compound, symmetry, experimental value, method, result
orthorhombic ThBeC, Cmcm, -, rev-vdW-DF2, mass density 8.51 g/cm^3; energy above the convex hull of competing phases 31 meV/atom; density of states at the Fermi energy 0.40 per eV per atom
tetragonal K2O, I41/amd, "K2O (Fm-3m): cohesive energy = 2.7338 eV per atom (0 K); K2O (cubic, Fm-3m): density = 2.32 g/cm³ (298 K)", r2SCAN, mass density 1.78 g/cm^3; energy above the convex hull of competing phases 89 meV/atom; crystal binding energy relative to isolated atoms 2.59 eV atom⁻¹
Ni3MnO4, Pm-3m, -, r2SCAN+U, mass density 6.37 g/cm^3; energy above the convex hull of competing phases 41 meV/atom
MnHfF6, Fm-3m, "density = 4.25 g/cm³ (X-ray density, X-ray powder diffraction)", r2SCAN, mass density 4.17 g/cm^3; energy above the convex hull of competing phases 1 meV/atom; crystal binding energy relative to isolated atoms 5.49 eV atom⁻¹
tetragonal Cs2SnBr2Cl2, I4/mmm, -, r2SCAN+rVV10, mass density 3.77 g/cm^3; energy above the convex hull of competing phases 7 meV/atom; crystal binding energy relative to isolated atoms 3.24 eV atom⁻¹
tetragonal CuFeSe2, P-42m, "CuFeSe2 (eskebornite, Pm-3m): density = 5.44 g/cm³ (calculated from X-ray cell)", r2SCAN, mass density 5.36 g/cm^3; crystal binding energy relative to isolated atoms 3.79 eV atom⁻¹
triclinic LiMn(SO4)F, P-1, -, r2SCAN, mass density 3.10 g/cm^3; energy above the convex hull of competing phases 9 meV/atom; crystal binding energy relative to isolated atoms 4.58 eV atom⁻¹
orthorhombic AlNbCl8, Pmmn, -, r2SCAN+D4, mass density 2.41 g/cm^3; energy above the convex hull of competing phases 17 meV/atom
trigonal Mg11Bi8, P-3m1, -, r2SCAN+rVV10, mass density 5.88 g/cm^3; energy above the convex hull of competing phases 61 meV/atom; crystal binding energy relative to isolated atoms 2.36 eV atom⁻¹; density of states at the Fermi energy 0.37 per eV per atom
cubic Rb2AgFeCl6, Fm-3m, -, r2SCAN+U, mass density 3.47 g/cm^3; energy above the convex hull of competing phases -22 meV/atom
SmVO4, I41/amd, -, r2SCAN, mass density 5.22 g/cm^3; energy above the convex hull of competing phases -237 meV/atom
rhombohedral MgCN2, R-3m, -, r2SCAN+rVV10, mass density 2.48 g/cm^3; energy above the convex hull of competing phases -324 meV/atom; crystal binding energy relative to isolated atoms 5.57 eV atom⁻¹
monoclinic NiPtAl, C2/m, -, PBE, mass density 11.61 g/cm^3; energy above the convex hull of competing phases -5 meV/atom; crystal binding energy relative to isolated atoms 5.31 eV atom⁻¹; density of states at the Fermi energy 0.41 per eV per atom
GdAu4Si2, Cmmm, -, PBE, mass density 12.68 g/cm^3; energy above the convex hull of competing phases -49 meV/atom; crystal binding energy relative to isolated atoms 4.04 eV atom⁻¹; density of states at the Fermi energy 0.35 per eV per atom
hexagonal TiW2B4C, P63/mmc, -, r2SCAN, mass density 10.82 g/cm^3; energy above the convex hull of competing phases 90 meV/atom; crystal binding energy relative to isolated atoms 7.14 eV atom⁻¹; density of states at the Fermi energy 0.26 per eV per atom
orthorhombic BeB2C2, Pmmn, -, r2SCAN+rVV10, mass density 2.34 g/cm^3; energy above the convex hull of competing phases 4 meV/atom; crystal binding energy relative to isolated atoms 6.53 eV atom⁻¹
orthorhombic SrSc2ThO6, Pmc21, -, r2SCAN, mass density 6.34 g/cm^3; energy above the convex hull of competing phases 26 meV/atom; crystal binding energy relative to isolated atoms 7.07 eV atom⁻¹
trigonal VPSe3, P312, -, r2SCAN+rVV10, mass density 4.97 g/cm^3; energy above the convex hull of competing phases 68 meV/atom; crystal binding energy relative to isolated atoms 3.85 eV atom⁻¹
Na2Pt3S4, Fmmm, -, r2SCAN, mass density 6.65 g/cm^3; energy above the convex hull of competing phases 132 meV/atom; crystal binding energy relative to isolated atoms 4.13 eV atom⁻¹
Ce3HgN, Pm-3m, -, PBE, mass density 8.91 g/cm^3; energy above the convex hull of competing phases -25 meV/atom; crystal binding energy relative to isolated atoms 4.45 eV atom⁻¹; density of states at the Fermi energy 1.65 per eV per atom
monoclinic YFe2O4, P2/m, -, r2SCAN+U, mass density 4.97 g/cm^3
orthorhombic CaLa2B2N4, Immm, -, r2SCAN, mass density 5.19 g/cm^3; energy above the convex hull of competing phases 76 meV/atom; crystal binding energy relative to isolated atoms 6.00 eV atom⁻¹; density of states at the Fermi energy 0.22 per eV per atom
orthorhombic KAgFeSe2, Cccm, -, r2SCAN, mass density 4.90 g/cm^3; crystal binding energy relative to isolated atoms 3.40 eV atom⁻¹
LiTi2O4, R-3m, -, r2SCAN+U, mass density 3.69 g/cm^3; density of states at the Fermi energy 0.10 per eV per atom